DFT results

## Ti2CrCN2 [I4mm]
LDA results
remark: not the ground state; doubtful: it includes the strain energy of another functional's geometry
energy of formation: -1.36 eV/atom

## ScHfCo2 [P4/mmm]
r²SCAN results
lattice constant a: 3.153 Å
lattice constant c: 6.319 Å
density: 9.023 g/cm³
mean distance to the nearest neighbour: 2.717 Å
shortest distance between two atoms: 2.700 Å